crystal, symmetry, case, functional, remark, result
Ge3Sb4O12, I-43d, "(110)-oriented surface, top layer O, then a half layer of Sb, O and Ge, from the bulk band edges", HSE06, -, electron affinity χ 2.4 eV
Rb2Na3ReO6, C2/m, excess electron self-trapped as a small polaron, r²SCAN, -, self-trapping energy 0.60 eV; level position below the CBM 1.51 eV; structural distortion energy ΔE_dist 0.91 eV
Ag3Ga2AlSe6, I-4, "(105)-oriented surface, top layer Ag, then Se, Ag, GaSe, Se, GaSe, Ag, Se, Ag and AlSe, from the bulk band edges", HSE06, -, E_vac − E_VBM 6.0 eV
CuPt2F12, P-1, "(016)-oriented surface, top layer 2 F (out of CuPt2F12), then PtF4 (out of CuPt2F12), CuPtF8 (out of CuPt2F12), CuPt2F10 (out of CuPt2F12) and CuPt2F12", r2SCAN+rVV10, "The work function lies outside the usual range, so it may be wrong", surface energy per unit area 0.2 J/m²